alpha-GeTe in R3m, Pd substituting for Ge by HSE (remark: this charge state isn't settled) => nearest-neighbor Pd-Te distance (charge state -1) 2.74 angstrom, palladium displacement from the lattice site in the -1 charge state 0.10 angstrom, nearest-neighbor Pd-Te distance (charge state -2) 2.78 angstrom, palladium displacement from the lattice site in the -2 charge state 0.13 angstrom